With LAK on r2SCAN geometries, we obtain for an O atom (bonded to 1 In and 3 Zn; 3.85 Å from the defect) at interstitial H (charge -1; as H on metal; nearest metals Zn at 1.6 Å, Zn at 1.9 Å, In at 2.2 Å, Zn at 3.0 Å and In at 3.4 Å) in non-crystalline In-Zn oxide of metal composition In:Zn = 1:2 (remark: such values missed their lab check; a learned potential made the glass; usually not the lowest form at this charge) a quadrupole coupling C_Q of ¹⁷O of 1.46 MHz.
With r2SCAN, we obtain for an O atom (bonded to 4 In; 2.77 Å from the defect) at an O vacancy (charge 0; the missing O was bonded to 4 In; nearest metals In at 1.8 Å, In at 2.0 Å, In at 2.4 Å, In at 2.6 Å and In at 3.3 Å) in non-crystalline In-Ga oxide of metal composition In:Ga = 3:1 (remark: such values missed their lab check; a learned potential made the glass; it may ionize in a larger cell) a quadrupole coupling C_Q of ¹⁷O of 3.17 MHz and a field-gradient asymmetry η of 0.78.
With LAK on r2SCAN geometries, we obtain for an O atom (bonded to 4 In and 1 Zn; to 3 In and 1 Zn without the defect; 3.10 Å from the defect) at an O vacancy (charge 0; the missing O was bonded to 3 In and 1 Zn; nearest metals In at 1.6 Å, Zn at 1.8 Å, In at 2.0 Å, In at 2.9 Å and In at 3.7 Å) in non-crystalline In-Zn oxide of metal composition In:Zn = 2:1 (remark: such values missed their lab check; a learned potential made the glass; includes a lasting rearrangement of the glass) a quadrupole coupling C_Q of ¹⁷O of 1.25 MHz.
With HSE06 on r2SCAN geometries, we obtain for an O atom (bonded to 1 In, 1 Ga and 2 Zn; 3.36 Å from the defect) at interstitial H (charge +1; as a hydroxyl; nearest metals In at 2.7 Å, Zn at 2.9 Å, In at 3.0 Å, Zn at 3.0 Å and In at 3.0 Å) in amorphous multicomponent oxide with In, Ga and Zn cations in a mole ratio of 2:2:1 (remark: such values missed their lab check; a learned potential made the glass; includes a lasting rearrangement of the glass) a quadrupole coupling C_Q of ¹⁷O of 3.43 MHz.
Calculations on an O atom (bonded to 1 In and 3 Zn; 3.00 Å from the defect) at interstitial H (charge +1; as a hydroxyl; nearest metals Zn at 2.2 Å, Zn at 2.3 Å, Zn at 2.4 Å, Zn at 2.5 Å and Zn at 2.6 Å) in non-crystalline In-Zn oxide of metal composition In:Zn = 1:5 with r2SCAN (remark: such values missed their lab check; a learned potential made the glass) yield a quadrupole coupling C_Q of ¹⁷O of -3.56 MHz and a field-gradient asymmetry η of 0.30.
With r2SCAN, we obtain for an O atom (bonded to 2 In, 1 Ga and 1 Zn; 3.95 Å from the defect) at an O vacancy (charge +2; the missing O was bonded to 1 In, 1 Ga and 1 Zn; nearest metals Zn at 2.7 Å, Zn at 2.7 Å, Ga at 2.8 Å, In at 3.1 Å and Ga at 3.6 Å) in amorphous multicomponent oxide with In, Ga and Zn cations in a mole ratio of 2:1:2 (remark: such values missed their lab check; a learned potential made the glass; includes a lasting rearrangement of the glass) a quadrupole coupling C_Q of ¹⁷O of -2.09 MHz and a field-gradient asymmetry η of 0.83.
Calculations on an O atom (bonded to 1 In and 2 Ga at 1.86 to 2.23 Å) in amorphous multicomponent oxide with In, Ga and Zn cations in a mole ratio of 3:2:1 (defect-free, quenched sample 4) with HSE06 on r2SCAN geometries (remark: such values missed their lab check; a learned potential made the glass; the sign means little, as η is near 1) yield a quadrupole coupling C_Q of ¹⁷O of -4.13 MHz.
Calculations on an O atom (bonded to 2 In and 1 Zn; 2.97 Å from the defect) at an O vacancy (charge 0; the missing O was bonded to 1 In, 1 Ga and 2 Zn; nearest metals Ga at 1.5 Å, Zn at 1.7 Å, Zn at 2.1 Å, In at 2.4 Å and Zn at 3.4 Å) in amorphous multicomponent oxide with In, Ga and Zn cations in a mole ratio of 4:2:3 with LAK on r2SCAN geometries (remark: such values missed their lab check; a learned potential made the glass) yield a quadrupole coupling C_Q of ¹⁷O of 4.90 MHz.
Calculations on an O atom (bonded to 1 Ga and 3 Zn; 3.44 Å from the defect) at interstitial H (charge +1; as a hydroxyl; nearest metals Ga at 2.3 Å, Zn at 2.6 Å, Zn at 2.6 Å, Ga at 3.1 Å and Zn at 3.1 Å) in amorphous Ga-Zn oxide (Ga:Zn = 2:1) with LAK on r2SCAN geometries (remark: such values missed their lab check; a learned potential made the glass) yield a quadrupole coupling C_Q of ¹⁷O of 3.35 MHz.
With HSE06 on r2SCAN geometries, we obtain for an O atom (bonded to 2 In and 1 Ga; 3.04 Å from the defect) at an O vacancy holding one H (charge +1; as H on metal; the missing O was bonded to 1 In and 2 Ga; nearest metals Ga at 1.6 Å, In at 2.1 Å, Ga at 2.1 Å, In at 3.5 Å and Ga at 3.7 Å) in non-crystalline In-Ga oxide of metal composition In:Ga = 1:1 (remark: such values missed their lab check; a learned potential made the glass) a quadrupole coupling C_Q of ¹⁷O of 3.00 MHz.
With r2SCAN, we obtain for an O atom (bonded to 4 In at 2.11 to 2.29 Å) in amorphous In-Zn oxide (In:Zn = 5:1) (defect-free, quenched sample 3) (remark: such values missed their lab check; a learned potential made the glass; the sign means little, as η is near 1) a quadrupole coupling C_Q of ¹⁷O of -1.49 MHz and a field-gradient asymmetry η of 0.95.
With r2SCAN, we obtain for an O atom (bonded to 2 Ga and 2 Zn at 1.88 to 2.16 Å) in non-crystalline Ga-Zn oxide of metal composition Ga:Zn = 1:1 (defect-free, quenched sample 3) (remark: such values missed their lab check; a learned potential made the glass) a quadrupole coupling C_Q of ¹⁷O of 2.03 MHz and a field-gradient asymmetry η of 0.22.
With r2SCAN, we obtain for an O atom (bonded to 4 Zn; 3.50 Å from the defect) at an O vacancy (charge +2; the missing O was bonded to 4 Zn; nearest metals Zn at 2.1 Å, Zn at 2.6 Å, Zn at 2.7 Å, Zn at 2.8 Å and Zn at 3.4 Å) in non-crystalline Ga-Zn oxide of metal composition Ga:Zn = 1:5 (remark: such values missed their lab check; a learned potential made the glass) a quadrupole coupling C_Q of ¹⁷O of -3.11 MHz and a field-gradient asymmetry η of 0.18.
Calculations on an O atom (bonded to 3 Ga at 1.81 to 1.92 Å) in non-crystalline Ga-Zn oxide of metal composition Ga:Zn = 5:1 (defect-free, quenched sample 7) with r2SCAN (remark: such values missed their lab check; a learned potential made the glass) yield a quadrupole coupling C_Q of ¹⁷O of 4.81 MHz and a field-gradient asymmetry η of 0.47.
With r2SCAN, we obtain for an O atom (bonded to 3 In and 1 Zn; 2.63 Å from the defect) at an O vacancy holding two H (charge 0; as two H on metals; the missing O was bonded to 2 In and 2 Zn; nearest metals Zn at 2.0 Å, In at 2.1 Å, Zn at 2.5 Å, In at 2.7 Å and In at 3.4 Å) in non-crystalline In-Zn oxide of metal composition In:Zn = 1:1 (remark: such values missed their lab check; a learned potential made the glass; the structure isn't a minimum in HSE06) a quadrupole coupling C_Q of ¹⁷O of -1.48 MHz and a field-gradient asymmetry η of 0.74.
With HSE06 on r2SCAN geometries, we obtain for an O atom (bonded to 3 In and 1 Ga at 1.99 to 2.30 Å) in amorphous multicomponent oxide with In, Ga and Zn cations in a mole ratio of 5:1:3 (defect-free, quenched sample 6) (remark: such values missed their lab check; a learned potential made the glass) a quadrupole coupling C_Q of ¹⁷O of -1.24 MHz.
Calculations on an O atom (bonded to 1 In, 1 Ga and 2 Zn; 2.90 Å from the defect) at an O vacancy (charge +2; the missing O was bonded to 2 Ga and 1 Zn; nearest metals Ga at 2.0 Å, Zn at 2.1 Å, Zn at 2.7 Å, Ga at 3.2 Å and Ga at 3.2 Å) in amorphous multicomponent oxide with In, Ga and Zn cations in a mole ratio of 2:3:1 with r2SCAN (remark: such values missed their lab check; a learned potential made the glass; includes a lasting rearrangement of the glass) yield a quadrupole coupling C_Q of ¹⁷O of 3.50 MHz and a field-gradient asymmetry η of 0.50.
With HSE06 on r2SCAN geometries, we obtain for an O atom (bonded to 1 Ga and 2 Zn; 3.16 Å from the defect) at an O vacancy (charge 0; the missing O was bonded to 1 Ga and 2 Zn; nearest metals Ga at 1.5 Å, Zn at 1.5 Å, Zn at 1.9 Å, Ga at 3.0 Å and Zn at 3.3 Å) in non-crystalline Ga-Zn oxide of metal composition Ga:Zn = 1:2 (remark: such values missed their lab check; a learned potential made the glass; the sign means little, as η is near 1) a quadrupole coupling C_Q of ¹⁷O of 3.31 MHz.
With r2SCAN, we obtain for an O atom (bonded to 2 In and 2 Ga; 2.80 Å from the defect) at an O vacancy (charge +2; the missing O was bonded to 2 In and 1 Ga; nearest metals In at 2.1 Å, Ga at 2.2 Å, In at 2.5 Å, In at 2.9 Å and In at 3.1 Å) in non-crystalline In-Ga oxide of metal composition In:Ga = 1:2 (remark: such values missed their lab check; a learned potential made the glass; includes a lasting rearrangement of the glass) a quadrupole coupling C_Q of ¹⁷O of 3.25 MHz and a field-gradient asymmetry η of 0.40.
With r2SCAN, we obtain for an O atom (bonded to 2 In and 2 Ga at 1.94 to 2.44 Å) in amorphous multicomponent oxide with In, Ga and Zn cations in a mole ratio of 1:2:1 (defect-free, quenched sample 8) (remark: such values missed their lab check; a learned potential made the glass) a quadrupole coupling C_Q of ¹⁷O of 5.17 MHz and a field-gradient asymmetry η of 0.56.
With LAK on r2SCAN geometries, we obtain for an O atom (bonded to 2 In, 1 Ga and 1 Zn; 3.60 Å from the defect) at an O vacancy holding two H (charge 0; as two H on metals; the missing O was bonded to 4 In; nearest metals In at 2.2 Å, In at 2.3 Å, In at 2.4 Å, In at 2.8 Å and Zn at 3.0 Å) in amorphous multicomponent oxide with In, Ga and Zn cations in a mole ratio of 2:1:3 (remark: such values missed their lab check; a learned potential made the glass) a quadrupole coupling C_Q of ¹⁷O of -2.82 MHz.
Calculations on an O atom (bonded to 3 Ga and 1 Zn; to 2 Ga and 1 Zn without the defect; 3.31 Å from the defect) at an O vacancy (charge 0; the missing O was bonded to 1 In and 2 Ga; nearest metals Ga at 1.8 Å, In at 1.8 Å, Ga at 2.8 Å, Ga at 3.3 Å and Zn at 3.3 Å) in amorphous In-Ga-Zn oxide (In:Ga:Zn = 1:3:2) with HSE06 on r2SCAN geometries (remark: such values missed their lab check; a learned potential made the glass) yield a quadrupole coupling C_Q of ¹⁷O of -3.64 MHz.
Calculations on an O atom (bonded to 1 In and 2 Ga; 2.92 Å from the defect) at interstitial H (charge -1; as H on metal; nearest metals In at 1.8 Å, Ga at 2.5 Å, Ga at 2.7 Å, Ga at 2.9 Å and Ga at 3.0 Å) in non-crystalline In-Ga oxide of metal composition In:Ga = 1:5 with r2SCAN (remark: such values missed their lab check; a learned potential made the glass; usually not the lowest form at this charge) yield a quadrupole coupling C_Q of ¹⁷O of 6.57 MHz and a field-gradient asymmetry η of 0.31.
Calculations on an O atom (bonded to 1 In and 3 Zn at 1.96 to 2.09 Å) in amorphous In-Ga-Zn oxide (In:Ga:Zn = 1:1:4) (defect-free, quenched sample 6) with r2SCAN (remark: such values missed their lab check; a learned potential made the glass) yield a quadrupole coupling C_Q of ¹⁷O of -2.85 MHz and a field-gradient asymmetry η of 0.64.
Calculations on an O atom (neighbours In at 2.05 Å (which has 5 O), In at 2.09 Å (6 O), In at 2.10 Å (4 O); 2.18 Å from the defect) at an O vacancy (charge +2; the missing O was bonded to 4 In; nearest metals In at 2.2 Å, In at 2.4 Å, In at 2.7 Å, In at 2.8 Å and In at 3.5 Å) in amorphous multicomponent oxide with In, Ga and Zn cations in a mole ratio of 10:1:1 with r2SCAN (remark: such values missed their lab check; a learned potential made the glass) yield a quadrupole coupling C_Q of ¹⁷O of 6.36 MHz and a field-gradient asymmetry η of 0.41.
Calculations on an O atom (neighbours Zn at 1.87 Å (which has 3 O), Zn at 2.02 Å (4 O), Zn at 2.08 Å (4 O), In at 2.26 Å (5 O); 1.49 Å from the defect) at an O vacancy (charge +2; the missing O was bonded to 1 In and 3 Zn; nearest metals Zn at 2.1 Å, Zn at 2.1 Å, In at 2.5 Å, Zn at 2.8 Å and In at 3.3 Å) in non-crystalline In-Zn oxide of metal composition In:Zn = 1:3 with r2SCAN (remark: such values missed their lab check; a learned potential made the glass; the sign means little, as η is near 1) yield a quadrupole coupling C_Q of ¹⁷O of -1.38 MHz and a field-gradient asymmetry η of 0.75.
With HSE06 on r2SCAN geometries, we obtain for an O atom (bonded to 2 In and 2 Zn; to 1 In and 3 Zn without the defect; 2.56 Å from the defect) at an O vacancy holding two H (charge 0; as two H on metals; the missing O was bonded to 1 In and 2 Zn; nearest metals Zn at 1.9 Å, In at 2.1 Å, Zn at 2.1 Å, Zn at 2.8 Å and Zn at 3.0 Å) in amorphous In-Ga-Zn oxide (In:Ga:Zn = 5:1:6) (remark: such values missed their lab check; a learned potential made the glass; includes a lasting rearrangement of the glass; the sign means little, as η is near 1) a quadrupole coupling C_Q of ¹⁷O of -1.49 MHz.
Calculations on an O atom (bonded to 3 In and 1 Ga; 3.09 Å from the defect) at an O vacancy (charge 0; the missing O was bonded to 4 In; nearest metals In at 1.6 Å, In at 2.2 Å, In at 2.2 Å, In at 2.6 Å and In at 3.6 Å) in non-crystalline In-Ga oxide of metal composition In:Ga = 2:1 with r2SCAN (remark: such values missed their lab check; a learned potential made the glass) yield a quadrupole coupling C_Q of ¹⁷O of 3.01 MHz and a field-gradient asymmetry η of 0.70.
Calculations on an O atom (neighbours Ga at 1.78 Å (which has 4 O), Zn at 1.89 Å (4 O), Zn at 1.94 Å (4 O); H at 2.30 Å; 2.3 Å from the defect) at interstitial H (charge -1; as H on metal; nearest metals Zn at 1.6 Å, Zn at 1.8 Å, Zn at 2.6 Å, Ga at 2.9 Å and Ga at 3.4 Å) in amorphous multicomponent oxide with In, Ga and Zn cations in a mole ratio of 1:3:6 with LAK on r2SCAN geometries (remark: such values missed their lab check; a learned potential made the glass; usually not the lowest form at this charge; includes a lasting rearrangement of the glass) yield a quadrupole coupling C_Q of ¹⁷O of 5.16 MHz and a field-gradient asymmetry η of 0.42.
Calculations on an O atom (bonded to 4 In at 2.05 to 2.53 Å) in amorphous multicomponent oxide with In, Ga and Zn cations in a mole ratio of 3:1:1 (defect-free, quenched sample 7) with HSE06 on r2SCAN geometries (remark: such values missed their lab check; a learned potential made the glass) yield a quadrupole coupling C_Q of ¹⁷O of -2.59 MHz.
With r2SCAN, we obtain for an O atom (bonded to 3 Ga; 3.74 Å from the defect) at interstitial H (charge +1; as a hydroxyl; nearest metals Ga at 2.3 Å, Ga at 2.6 Å, In at 2.7 Å, Zn at 3.0 Å and Ga at 3.2 Å) in amorphous multicomponent oxide with In, Ga and Zn cations in a mole ratio of 1:4:1 (remark: such values missed their lab check; a learned potential made the glass) a quadrupole coupling C_Q of ¹⁷O of 5.75 MHz and a field-gradient asymmetry η of 0.21.
Calculations on an O atom (bonded to 2 In and 1 Zn; 2.50 Å from the defect) at interstitial H (charge +1; as a hydroxyl; nearest metals Zn at 2.3 Å, Ga at 2.5 Å, In at 2.6 Å, In at 3.4 Å and In at 3.4 Å) in amorphous multicomponent oxide with In, Ga and Zn cations in a mole ratio of 4:1:1 with r2SCAN (remark: such values missed their lab check; a learned potential made the glass; includes a lasting rearrangement of the glass) yield a quadrupole coupling C_Q of ¹⁷O of 3.81 MHz and a field-gradient asymmetry η of 0.61.